a parallel GaSe homobilayer undergoing a sliding-induced stacking transition from AbbA BccB to AbbA CaaC (2 GPa out-of-plane compression, bottom-to-top site notation, anions capitalized) was studied in LDA (remark: not checked against measurements), where its a (fixed at the monolayer value) equals 3.706 Å, its Δ(V_vac,top − V_vac,bottom) equals 98.7 mV, its 2D switchable OOP polarization (half the absolute change in dipole moment per area) equals 0.437 pC/m, its sliding barrier ΔE equals 33.87 meV per unit cell, its interlayer slip barrier per unit interface area equals 2.847 meV Å⁻² and its maximum shear stress along the interlayer sliding path equals 671 MPa. Within PBEsol, polar Pca2₁ ZrO2 with cation-site fractions of 6.25% Mg and 12.5% Ta (zero external stress, one special quasi-random Zr26Ta4Mg2O64 cell, domain-wall-free switching with interchange of the spacer and polar layers) (remark: not checked against measurements; the band's highest image may be no saddle; another path to the same state is lower) is found to have a ferroelectric switching energy barrier of 43.8 meV per formula unit. Within transition-state theory on HSE06-D3(BJ)//r2SCAN+rVV10, the reaction H2 → H* + H* (dissociative adsorption) on bare Ge(100), with buckled dimers (p(2×2)) (1.28 nm² cell) (remark: r2SCAN+rVV10 missed its lab check on barriers) is found to have a base-10 logarithm of the per-site rate (s⁻¹, per free site) of barrier crossing from the gas at 1 Torr and 100 °C of -4.7, a base-10 logarithm of the per-site rate (s⁻¹, per free site) of barrier crossing from the gas at 1 Torr and 200 °C of -3.0, a base-10 logarithm of the per-site rate (s⁻¹, per free site) of barrier crossing from the gas at 1 Torr and 300 °C of -1.8 and a base-10 logarithm of the per-site rate (s⁻¹, per free site) of barrier crossing from the gas at 1 Torr and 400 °C of -1.1. Within rev-vdW-DF2, SiH4 adsorbed on Si-terminated tetragonal MoSi2(112) precovered with 1.8 C6H6 per nm² (supercell area of 1.65 nm²) is found to have a Si-H bond length of the adsorbed species of 1.49 Å. Within binary-encounter-Bethe (BEB) theory on G0W0 levels//ωB97X-D3(BJ), gaseous Si(GeH3)(OMe)3 (name: (germyl)trimethoxysilane) (remark: not checked against measurements) is found to have a total cross section for ionization by electron impact at 70 eV of 21.6 Å², a total cross section for ionization by electron impact at 100 eV of 21.1 Å², a total cross section for ionization by electron impact at 200 eV of 16.9 Å², a total cross section for ionization by electron impact at 500 eV of 9.99 Å² and a total cross section for ionization by electron impact at 1000 eV of 6.07 Å². Within r2SCAN on r2SCAN+rVV10 geometries, a surface Hf atom (bonded to 6 O, and to O of the adsorbate; 1.6 Å below the adsorbate-free surface's top heavy atom) beside the adsorbed product of the step O-Zr(C5H5)(NMe2)2* + H2O → O-Zr(C5H5)(NMe2)(OH)* + HNMe2 (earlier: ZrCp(NMe2)3 binds at O-H and loses NMe2 as HNMe2) on hydroxylated monoclinic HfO2(-111), with 2.3 terminal OH and 2.3 bridging OH per nm² (coverage 0.76 per nm²) (remark: the product may have lower forms) is found to have a Bader effective charge of hafnium in the ground state of 2.68 e and a Bader charge on core-ionised Hf, counting the hole's positive charge of 2.83 e. Within r2SCAN+rVV10, the band of the twist of BH2 bonded to B and N (one mode per cell) at the reacting site after the step N-H* + B2H6 → N-B2H5* + H2 on β-Si3N4(0001) with NH2 and NH coverages of 6.0 and 6.0 nm⁻² (1.5 nm² surface cell) (remark: not checked against measurements; the product may have lower forms) is found to have an out-of-plane IR intensity per cell of 0.9 km/mol. Within r2SCAN, a free-standing 1.16 nm thick (0001) film of Al3Ir [P63/mmc] (9-layer slab, Al-terminated on both sides, surface layer 1.32 Å above the next Al/Ir layer before relaxation) (remark: this method missed its lab check on elements' work functions; magnetic here, unlike the bulk, perhaps spuriously) is found to have a work function Φ of 3.85 eV. gaseous SnH3I (name: trihydridoiodotin) was studied in binary-encounter-Bethe (BEB) theory on G0W0 levels//ωB97X-D3(BJ) (remark: this method missed its lab check), where its peak total electron-impact ionisation cross-section equals 11.1 Å². Within harmonic transition-state theory on r2SCAN+rVV10//rev-vdW-DF2, the reaction NiCp(NO)* → Ni(cyclo[CCHCHCHCH])(NO)* + H* on Si-terminated NiSi2(111) precovered with 5.2 I per nm² (supercell area of 1.15 nm²) (remark: the same calculation in rev-vdW-DF2 missed its lab check on clean surfaces' barriers; may be too fast, as any rise to the separated fragments isn't counted) is found to have a log10 of the reactive sticking probability at 300 °C, assuming no blocking by the layer of -6.7. A Zn atom (bonded to 5 O; 3.31 Å from the defect) at an O vacancy (charge +2; the missing O was bonded to 1 In, 1 Ga and 1 Zn; nearest metals Ga at 1.8 Å, Zn at 2.1 Å, In at 2.4 Å, Zn at 3.3 Å and In at 3.4 Å) in a-In–Ga–Zn–O with cation ratio In:Ga:Zn = 5:1:3 was studied in r2SCAN (remark: such values missed their lab check; a learned potential made the glass; the sign means little, as η is near 1), where its electric quadrupole interaction constant C_Q(⁶⁷Zn) equals -22.7 MHz and its quadrupole asymmetry parameter η equals 0.92. Within HSE06 on r2SCAN geometries, the recoil ejection of NH from the surface of GaN(10-10), with one OH on each top Ga and one H on each top N (kick along the outward normal to the group NH as a whole, which has 3 N-Ga bonds to the surface and whose N lies 2.22 Å below the highest atom, 0.99 nm² cell at 0 K) (remark: not checked against measurements) is found to have an unrelaxed binding energy of NH (cost of removal as a neutral unit, all atoms fixed) of 6.54 eV. Within r2SCAN ΔSCF on r2SCAN+rVV10 geometries, a Hf atom (bonded to 4 N, and to Cu of the surface) of intact adsorbed Hf(NEtMe)4 on bare Cu(111) slab (0.67 nm⁻² coverage) (remark: its lab check passed, but had no case like this; its calibration, in a metal, may not carry over; less sure for a transition metal in a compound) is found to have a Hf 4f7/2 core-level binding energy relative to EF (calibrated against one experimental peak) of 15.61 eV. the surface reaction Al(CH3)2(ads) + WBr5(ads) → Al(CH3)2Br(ads) + WBr4(ads) on W(110) was studied in rev-vdW-DF2 (remark: this method missed its lab check; the saddle is mainly another motion than the bond's breaking; a reactant or product has no intact minimum; further bonds break past the saddle), where its transition-state energy relative to the separately adsorbed reactants equals 0.15 eV. Within r2SCAN on r2SCAN+rVV10 geometries, a surface O atom (bonded to 2 Ga, and to B of the adsorbate; level with the adsorbate-free surface's top heavy atom) beside reacted BCl3 (split into BCl2 (on Ga and O) and Cl (on Ga)) on bare (010) face of beta-Ga2O3 (0.73 nm⁻² coverage) (remark: the surface is metastable, as it has a lower form; other products may be lower) is found to have a Bader effective charge of oxygen in the ground state of -1.44 e and a Bader charge on core-ionised O, counting the hole's positive charge of -0.87 e. Within r2SCAN+rVV10, BCl3 at the mono-F-terminated Si(111) surface, one F per topmost Si (molecular adsorbate, areal density 0.87 nm⁻²) (remark: an idealized termination; at best metastable, as a reacted form is lower in r2SCAN+rVV10) is found to have a surface distortion energy of 0.00 eV, an adsorbate preparation energy of 0.00 eV, an interaction energy of adsorbate and substrate frozen in their adsorbed geometries of -0.24 eV, an E_ads,nl (nonlocal dispersion part of the adsorption energy) of -0.19 eV, a change in zero-point vibrational energy on adsorption of 0.01 eV and a top harmonic vibrational wavenumber of the adsorbate of 946 1/cm. the reaction AlH3(N(CH3)3)* → AlH3* + N(CH3)3* on Al-terminated D023-ZrAl3(110) was studied in rev-vdW-DF2, where its Al–N distance in the transition state, breaking bond equals 3.17 Å, its TS imaginary mode frequency with a frozen slab (absolute value) equals 50 1/cm, its Bader charge on the adsorbate in the transition state (net) equals -1.21 e and its zero-point energy correction to the forward activation energy equals -0.07 eV. Within B3LYP-D4/C-PCM, transition state 2 of the aqueous-phase SiH2(GeH3)-GeH3 + HF reaction (Si–Ge scission, cluster model of SiGe) (2 further explicit waters, etchant at 1 mol/L, associative path; at this point: Si-Ge breaks and H transfer) is found to have a Si(central)–Ge(leaving) bond length of 2.834 Å and an imag. freq. (abs. value) of 115 1/cm. wz-GaN:Mg,Sn with 16.7% Mg and 16.7% Sn as percentages of all cation sites (0 GPa, Ga32Mg8Sn8N48 quasirandom supercell, single configuration) was studied in r2SCAN+rVV10, where its effective coordination number of gallium equals 3.9, its average length of bonds to Ga equals 1.954 Å, its effective coordination number of magnesium equals 4.0, its average length of bonds to Mg equals 2.054 Å, its effective coordination number of tin equals 4.0 and its average length of bonds to Sn equals 2.054 Å. Sb migration by the vacancy mechanism in WC [P-6m2] (on W's site, paired with a vacancy of W, rich limits set by the pure elements or spontaneous vacancies, ignoring other compounds) was studied in PBEsol on r2SCAN geometries (remark: the same calculation in r2SCAN missed its lab check; diffusion in real samples may be far faster), where its diffusion activation energy at the equilibrium vacancy concentration under W-rich conditions equals 10.23 eV and its diffusion activation energy at the equilibrium vacancy concentration under C-rich conditions equals 9.74 eV. SiH2Cl2* → SiHCl2* + H* on CoSi2(111), Si-terminated, 0.7 iPr-DAD nm⁻² precoverage (1.49 nm² cell, iPr-dad: 1,4-diisopropyl-1,4-diazabutadiene) was studied in optB88-vdW//rev-vdW-DF2 (remark: the same calculation in rev-vdW-DF2 missed its lab check on clean surfaces' barriers; the saddle is mainly another motion than the bond's breaking; the clean surface's cell may differ in width; the clean surface's value is doubtful), where its TS energy shift, covered minus clean surface, gas-referenced equals -0.08 eV. Within r2SCAN ΔSCF on r2SCAN+rVV10 geometries, a surface Ti atom (bonded to 4 O, and to O of the adsorbate; 1.4 Å below the adsorbate-free surface's top heavy atom) beside adsorbed atomic O on hydroxylated (001) surface of anatase TiO2 with 4.7 terminal OH groups per nm² (0.78 nm⁻² coverage) (remark: the real surface's full reconstruction is left out; its calibration, in a metal, may not carry over; a bond of the surface opens; less sure for a transition metal in a compound) is found to have a Ti 2p3/2 binding energy (referenced to the vacuum level of the adsorbate-free surface, calibrated to one measured line) of 463.11 eV. The band of the rock of CH3 bonded to N (the 2nd highest in wavenumber of 4 such; one mode per cell) at the reacting site after the step SiMe3(NMe2) → SiMe3* + NMe2* on Mo(110) covered by half a monolayer of O in 3-fold hollow sites with (2×1) periodicity (1.1 nm² surface cell) was studied in r2SCAN+rVV10 (remark: not checked against measurements; the product may have lower forms), where its out-of-plane IR intensity per cell equals 0.5 km/mol. Within transition-state theory on HSE06-D3(BJ)//r2SCAN+rVV10, the reaction O-H* + SnEt4 → O-SnEt3* + C2H6 (first ligand exchange) on rutile SnO2(110), hydroxylated with 4.7 terminal OH/nm² and 4.7 bridging OH/nm² (1.29 nm² supercell) (remark: r2SCAN+rVV10 missed its lab check on barriers; other bonds change too; sensitive to the slab's thickness) is found to have a lg(k/s⁻¹), adsorbed state → TS, at 100 °C of -2.1, a lg(k/s⁻¹), adsorbed state → TS, at 200 °C of 1.0, a lg(k/s⁻¹), adsorbed state → TS, at 300 °C of 3.1 and a lg(k/s⁻¹), adsorbed state → TS, at 400 °C of 4.5. Ia-3 In2O3 containing 1.9×10²¹ Br atoms/cm³ in place of 4.17% of the O atoms (neutral dopants arranged periodically, fixed undoped r2SCAN cell, without spin-orbit interaction) was studied in r2SCAN (remark: not checked against measurements), where its height of the Fermi level above the conduction band bottom for rigid-band doping of the pure crystal to the same free-electron density equals 1.691 eV and its DOS at the Fermi level in the rigid-band approximation (undoped host, same electron density) equals 2.4e+21 per eV per cm³. the reaction Ni(EtCp)2* → Ni(EtCp)* + (EtCp)* on Ni/Si-terminated NiSi(111) precovered with 1.3 (EtCp) per nm² (supercell area of 1.54 nm²) was studied in rev-vdW-DF2 (remark: this method puts whole depositions too far uphill), where its ΔrE for separately adsorbed species equals -2.39 eV. Within PBEsol, anatase TiO2 with 1 Pb for Ti and 2 F for O in 16 formula units (lowest arrangement found, stress-free, space group P-4m2, the ideal anatase cell's axes a ≤ b, single domain at 0 K and fixed strain) (remark: the same calculation in r2SCAN+rVV10 missed its lab check) is found to have a dielectric constant along b between fields of ±1 MV/cm of 53.4, a field-induced polarization along b at 1 MV/cm of 4.64 μC cm⁻² and an energy storage density at 1 MV/cm along b of 2.31 J/cm³. Within G0W0@ωB97X-D3(BJ)//ωB97X-D3(BJ), gaseous c-C4F7 (name: heptafluorocyclobutyl radical) (remark: not checked against measurements) is found to have a binding energy of the occupied level numbered 7 from the HOMO, degenerate sets counted once of 16.8 eV, a binding energy of the occupied level numbered 8 from the HOMO, degenerate sets counted once of 17.3 eV, a binding energy of the occupied level numbered 9 from the HOMO, degenerate sets counted once of 17.9 eV, a binding energy of the occupied level numbered 10 from the HOMO, degenerate sets counted once of 18.8 eV, a binding energy of the occupied level numbered 11 from the HOMO, degenerate sets counted once of 19.7 eV and a binding energy of the occupied level numbered 12 from the HOMO, degenerate sets counted once of 19.8 eV. Within r2SCAN with HSE06 band edges, Mg on La's site in cubic La2O3 [Ia-3] (on the 8a site with 6 O neighbours at a mean 2.45 Å) (remark: such peaks were too low in GaN; this method missed its lab check on levels) is found to have a peak emission energy Eem for electron capture at charge 0 (if radiative) of 2.56 eV. A Si atom (in C2H9N2Si; bonded to H and 2 N, and to O of the surface) of the adsorbed product of the step O-SiH(NMe2)2* + NH3 → O-SiH(NH2)(NMe2)* + HNMe2 (earlier: SiH(NMe2)3 binds at O-H and loses NMe2 as HNMe2) on SiO2(101) (α-cristobalite, single SiOH: 4.9 nm⁻²) (0.61 nm⁻² coverage) was studied in r2SCAN on r2SCAN+rVV10 geometries (remark: the product may have lower forms), where its Bader effective charge of silicon in the ground state equals 3.01 e, its Bader charge on core-ionised Si, counting the hole's positive charge equals 2.87 e and its Bader electrons gained by the adsorbate upon core-hole creation (overestimates the charge transfer) equals 0.23. Within HSE06, an N vacancy with added F near the interface of Si3N4 on the polar faces of GaN (1.2 Å into the amorphous Si3N4 from interface 1, the Ga face, (0001), of GaN against Si3N4) (remark: one site in one model; a metastable level; this method missed its lab check) is found to have an ε(+2/+1) − E_VBM, GaN of 2.61 eV and an ε(+1/0) − E_VBM, GaN of 2.01 eV. Within r2SCAN-D4/SMD//B3LYP-D4, the formation of ZrF2Cl(OH) and Zr(OH)4 from HCl and Zr(OH)3(OZrF2(OH)) in an aqueous medium (non-ionized species at 1 mol·L⁻¹ in pure water, solvent not modeled explicitly) (remark: checked against only a few measurements) is found to have a Gibbs free energy change for the reaction at 25 °C of -18.7 kJ mol⁻¹.